Calculated properties

When the (501) surface of Cu2ZnIn2S5 (C222) is calculated with r²SCAN+rVV10, the surface energy is 0.77 J/m2.

When YPd5Sn (No. 123) is calculated with the Boltzmann equation for a metal (r²SCAN, scaled by Ziman's formula, with PBEsol's spin-orbit correction), the phonon-limited resistivity at 77 K by Ziman's formula in r2SCAN, with any correction for spin-orbit coupling is 1.37 μΩ cm.

We ran r2SCAN meta-GGA on Ni2Se3 (P-31c) and found that its density is 6.69 g/cm³, its energy above competing phases is 34 meV/atom, its cohesive energy is 3.70 eV/atom and its states at Fermi level is 0.43 per eV per atom.

We ran AMSET without the carriers' screening of phonons (r²SCAN's bands fitted to HSE06's, with spin-orbit coupling) on Ba4In2Te2Se5 (P4/mbm) and found that its mobility of electrons at 600 K by AMSET is 1 cm²/(V s), its peak power factor with electrons at 600 K by AMSET is 2.2 μW/(cm K²), its Seebeck coefficient with 10¹⁹ electrons per cm³ at 600 K by AMSET is -527 μV/K, its peak figure of merit with electrons at 600 K for an assumed lattice is 0.13, its mobility of electrons at 600 K by AMSET along the second-best axis is 0.0 cm²/(V s) and its rate at which polar phonons scatter electrons in the pure crystal at 600 K is 772.5 per ps.

When Li4Ca3Ge2N6 (No. 12) is calculated with r2SCAN meta-GGA, the calculated band gap is 3.04 eV.

We ran r2SCAN meta-GGA on OsGa (221) (No. 221) and found that its work function is 4.97 eV.

When CrOF (No. 59) is calculated with r²SCAN+rVV10, the density is 4.51 g/cm³, the energy above competing phases is 50 meV/atom and the cohesive energy is 5.22 eV/atom.

We ran AMSET without the carriers' screening of phonons (r²SCAN's bands fitted to HSE06's, with spin-orbit coupling) on Li2HgSnTe4 (No. 121) and found that its share of polar phonons in the pure crystal's scattering of holes at 600 K is 96 %, its ratio of the best axis's peak power factor with holes at 600 K by AMSET to the worst axis's at that doping is 1.1, its peak power factor with holes at 600 K by AMSET along the best axis is 8.9 μW/(cm K²), its conductivity with 10¹⁹ holes per cm³ at 600 K by AMSET is 21 S/cm and its mobility with 10¹⁹ holes per cm³ at 600 K by AMSET is 13 cm²/(V s).

When ordered Ga1.5Al0.5O3 (No. 2) is calculated with r²SCAN with independent particles and HSE06's gap, the Abbe number is 49.7, the spread of the onset of absorption between polarisations is 0.71 eV, the electronic permittivity by independent particles is 3.30, the limiting solar efficiency of a film 500 nm thick is 0.0 % and the absorption coefficient at 589 nm is 0.00 per μm.

We ran HSE06 hybrid DFT on NaHgF3 (No. 161) and found that its calculated least direct gap is 3.41 eV.

When dmitryivanovite (monocalcium aluminate) is calculated with DFT (PBEsol), the bulk modulus is 86 GPa.

When ordered Rb1.5Na0.5Te (010) (No. 72) is calculated with r2SCAN meta-GGA, the surface energy is 0.17 J/m2.

When wurtzite-derived magnesium germanium nitride (temperature: 300) is calculated with Boltzmann equation in PET-MAD, on a structure that the potential relaxed and DFT didn't, the mean lattice thermal conductivity at 300 K by the Boltzmann equation in a learned potential is 63.39 W/(m K), the lattice thermal conductivity in its best direction at 300 K by the Boltzmann equation in a learned potential is 67.98 W/(m K), the lattice thermal conductivity in its worst direction at 300 K by the Boltzmann equation in a learned potential is 60.30 W/(m K), the ratio of the best direction's lattice thermal conductivity to the worst's at 300 K by the Boltzmann equation in a learned potential is 1.13, the mean lattice thermal conductivity with one isotope of each element at 300 K by the Boltzmann equation in a learned potential is 69.69 W/(m K) and the mean width of the phonons, as a share of their frequency, at 300 K by the Boltzmann equation in a learned potential is 0.40 %.

We ran r2SCAN meta-GGA on CdAlON (Pmc21) (remark: without scattering by electrons) and found that its lattice thermal conductivity along a at 300 K by the Boltzmann equation in r2SCAN is 29.10 W/(m K), its lattice thermal conductivity along b at 300 K by the Boltzmann equation in r2SCAN is 11.94 W/(m K), its lattice thermal conductivity along c at 300 K by the Boltzmann equation in r2SCAN is 16.97 W/(m K), its mean lattice thermal conductivity with one isotope of each element at 300 K by the Boltzmann equation in r2SCAN is 20.15 W/(m K) and its lattice thermal conductivity in its best direction at 300 K by the Boltzmann equation in r2SCAN is 29.10 W/(m K).

We ran r2SCAN meta-GGA on PbTa3S6 (No. 193) and found that its bulk modulus is 72 GPa.

We ran Meep, on r²SCAN with the gap of HSE06 on ordered Mg0.25Zn0.75Te (No. 121) and found that its efficiency of a flat lens's zone at 633 nm is 76.5 %.